First-principles data

* B$_2$Nb (space group P6/mmm), vacancy-assisted Sb migration, substitutional on the Nb site, paired with V_Nb: DFT-r2SCAN (remark: not checked against measurements; the ideal crystal is unstable in this method; activation energies built on it missed their lab check) in-plane migration barrier, (001) plane 5.12 eV, upper bound on the barrier to 3D long-range migration, E$_m$ 7.82 eV, E$_{saddle}$,max (solute hops) − E$_{min}$ (solute–vacancy pair) 1.59 eV
* baddeleyite-type HfO$_2$, C-on-O substitution adjacent to a Sc-on-Hf substitution, charge 0, spin 1/2, on the O site with 3 Hf at a mean 2.08 Å, about C1 symmetry, nucleus: O with 4 Hf at 2.16 to 2.24 Å, 2.64 Å from the atom with the most spin: DFT-HSE06 smallest-magnitude principal value of the ¹⁷O hyperfine tensor -9.27 MHz, principal component of A(¹⁷O) with the second-largest magnitude -9.44 MHz, ¹⁷O HFC principal value A$_{ii}$ (greatest in magnitude) -23.7 MHz, A$_{iso}$^core(¹⁷O) 3.56 MHz
* (0001)-oriented α-Al$_2$O$_3$ with a hydroxylated surface, 15.3 bridge-bonded OH per nm², reaction O-H* + CoCp(CO)2 → O-Co(CO)2* + CpH (first ligand exchange), lateral cell area of 1.37 nm²: r²SCAN+rVV10 (remark: not checked against measurements) adsorption energy prior to reaction, negative for binding -0.82 eV, pre-desorption reaction energy, from separated reactants to adsorbed products 1.68 eV
* Si$_{0.5}$Ge$_{0.5}$ grown pseudomorphically on Si(001), Ge vacancy (charge -2; 3.5 Å into the Si0.5Ge0.5 from the interface; nearest its centre are Si at 1.2 Å, Si at 2.1 Å and Ge at 2.1 Å) in a stack: PBEsol on HSE06 geometries (remark: atoms' shifts narrowly missed their lab check; one small model of the interface) defect-induced initial-state Ge 2p binding-energy shift averaged over 2 atoms 3.8 Å from the defect center -0.34 eV, initial-state contribution to the defect-induced Si 2p binding-energy shift of an atom 3.8 Å from the defect's center -0.46 eV, defect-induced initial-state Ge 2p binding-energy shift averaged over 2 atoms 3.9 Å from the defect center -0.48 eV, defect-induced initial-state Si 2p binding-energy shift averaged over 2 atoms 3.9 Å from the defect center -0.52 eV, initial-state contribution to the defect-induced Si 2p binding-energy shift of an atom 4.0 Å from the defect's center -0.51 eV, initial-state contribution to the defect-induced Si 2p binding-energy shift of an atom 4.4 Å from the defect's center -0.34 eV
* amorphous In-Zn oxide (In:Zn = 1:1), In atom (bonded to 6 O; 3.03 Å from the defect) at an O vacancy with one H 3.4 Å away (charge -1; as H on metal; the missing O was bonded to 3 In and 1 Zn; the metals nearest to the vacant site are Zn at 1.6 Å, In at 1.9 Å, In at 1.9 Å, In at 2.8 Å and In at 3.4 Å): DFT-r2SCAN (remark: such values missed their lab check, which had only other elements; a learned potential made the glass; it may ionize in a larger cell; metals trap two of the electrons, and in HSE06 such forms are almost never as stable as charge +1) ¹¹⁵In nuclear quadrupole coupling constant (C_Q) 227 MHz, asymmetry parameter η of the electric field gradient tensor 0.21
* Mg diffusion along the Rh(111)/Ti-terminated TiN(111) coincidence interface, 16:13 lattice match, 13.9° rotation, strains of -0.4% and -0.4% in TiN: DFT-r2SCAN (remark: this method missed its lab check; an idealized interface; metastable, as the host can rebuild around the defect) E$_a$ along [$\bar{1}$01], with any defect formation energy included 3.21 eV, E$_a$ along [1$\bar{2}$1], with any defect formation energy included 3.21 eV, change in diffusion activation energy from bulk to boundary (direction of lowest activation energy) -0.39 eV, Q$_{gb}$,min − Q$_{bulk}$ + E$_{seg}$ -0.51 eV
* individual In atom on an uncovered TiC(100) substrate: transition-state theory on RPBE with r²SCAN+rVV10's prefactor (remark: the same calculation in r2SCAN+rVV10 missed its lab check on barriers; only a scale, as the barrier is under 3 kT) site-to-site jump frequency per path along the easiest direction at 400 °C 4.9e+10 s⁻¹
* 8.2 Cl atoms nm⁻² on initially bare CoSi$_2$(111) ending in a Si-Co-Si trilayer, removal of one surface atom as CoCl3(g), A = 1.10 nm² per surface cell: RPBE//r²SCAN+rVV10 (remark: not checked against measurements; an upper bound) minimum removal energy over the sites sampled, any ligands coming from the surface 5.31 eV
* gaseous SnF(hmds), name: (bis(trimethylsilyl)amido)fluorotin: binary-encounter-Bethe (BEB) theory on Hartree-Fock orbitals with an ωB97M-V threshold (remark: not checked against measurements) electron-impact ionization rate constant (Maxwellian EEDF, T$_e$ = 2 eV) 6.4e-16 m³/s, electron-impact ionization rate constant (Maxwellian EEDF, T$_e$ = 3 eV) 5.3e-15 m³/s, electron-impact ionization rate constant (Maxwellian EEDF, T$_e$ = 5 eV) 3.6e-14 m³/s, electron-impact ionization rate constant (Maxwellian EEDF, T$_e$ = 10 eV) 2e-13 m³/s
* SiO$_2$ on the (0001) and (000-1) surfaces of 4H-SiC, C atom (bonded to 3 Si at 1.78 to 1.79 Å; 1.9 Å from the defect's centre; 6.4 Å into the 4H-SiC from the interface at the Si face (0001) of 4H-SiC) at a Si vacancy (charge -2; 5.8 Å into the 4H-SiC from the interface at the Si face (0001) of 4H-SiC) in a stack: HSE06 ΔSCF (remark: atoms' shifts narrowly missed their lab check; one small model of the interface) C 1s core-level shift relative to the mean binding energy inside defect-free 4H-SiC -2.70 eV
* HF-induced splitting of In(OH)$_2$(H$_2$O)-AsH$_2$ (InAs model cluster) at its In–As bond under aqueous conditions, 4 extra explicit H2O, [etchant] = 1 M, incoming ligand coordinates to the metal first: ωB97M-V/SMD//B3LYP-D4 (remark: this method missed its lab check; includes the metal's uptake of water; the metal may hold too few waters) electronic energy of the pre-reaction complex with respect to the separated reactants -106.5 kJ mol⁻¹, relative electronic energy of IM1 with the bond uncleaved and a new non-water group on the metal center (separated reactants as zero) -64.8 kJ mol⁻¹, electronic energy of the transition state involving 3 hydrogen transfers (TS2) referenced to the infinitely separated reactants 3.4 kJ mol⁻¹, electronic energy, with respect to the isolated reactants, of the second intermediate with the bond unbroken and a new group other than H2O bound to the metal centre -62.1 kJ mol⁻¹, third-step (In–As bond scission) transition-state electronic energy relative to the reactants at infinite separation -52.6 kJ mol⁻¹, electronic energy of the product complex relative to the isolated reactants -54.3 kJ mol⁻¹
* TaH$_3$(CH$_3$O)$_2$ + AlH$_3$ → TaH$_4$(CH$_3$O) + AlH$_2$(CH$_3$O) (gas-phase ligand exchange): r²SCAN-D4//ωB97X-D3(BJ) (remark: not checked against measurements; the saddle lies below the separated products) enthalpy barrier at 298 K with respect to the free reactants on the singlet potential energy surface -91.6 kJ mol⁻¹
* fluorinated ($\bar{1}$11) surface of monoclinic ZrO$_2$ with 18.0 F atoms per nm², reaction Zr* + 4 F* + 2 NH3(g) → Zr vacancy + ZrF4(NH3)2(g) at a top Zr atom (originally bonded to 6 F; already out on the surface, 6.4 Å from its lattice site), after surface restructuring, in a cell of 1.33 nm²: RPBE//r²SCAN+rVV10 (remark: not checked against measurements; the last uptake includes an O atom's return to its site; the surface has many rebuilt forms, and lower ones may exist; the surface is metastable, as it has a lower form) overall reaction energy per removed atom -0.24 eV
* surface reaction Al(CH$_3$)I* → Al(CH$_3$)* + I* over θ-CuAl$_2$(101) (Al/Cu termination): r²SCAN+rVV10//rev-vdW-DF2 (remark: this method puts whole depositions too far uphill) ΔE of reaction with adsorbates at infinite separation -0.26 eV
* CH$_3$CH(CH$_2$)NC(CH$_3$)NCH(CH$_3$)CH$_3$* → CH$_3$CH(CH$_2$)NC(CH$_2$)NCH(CH$_3$)CH$_3$* + H* on the Ni/Si-terminated NiSi(010) surface (lattice parameters b < a < c): rev-vdW-DF2 (remark: this method missed its lab check) forward barrier E$_a$,fwd, referenced to the adsorbed reactant 0.74 eV
* amorphous SiO$_2$ with 4.1 × 10¹⁴ F atoms/cm², etch step (*O)3SiF + ClF3(g) → (*O)2SiF2 + *OClF2 (ClF3 breaking the Si-O back bond), Si site with initial bond lengths Si-F 1.56 Å and Si-O 1.61, 1.62, 1.64 Å, breaking the 1.64 Å bond, 1.45 nm² cell: HSE06-D3(BJ)//r²SCAN+rVV10 (remark: one edge is a state of the slab's back; one patch of a glass that a learned potential made; one site of one small amorphous model; the surface is metastable, as it has a lower form) theoretical thin-slab energy gap before the reaction step, taking surface states into account 7.63 eV, vacuum-aligned HOMO level of the starting slab -9.82 eV, pre-reaction lowest unoccupied energy level of the slab with respect to vacuum -2.19 eV, theoretical E$_g$ of the thin slab at the TS, surface states included 4.59 eV, theoretical HOMO–LUMO gap of the thin slab with the reaction products adsorbed, including surface states 4.72 eV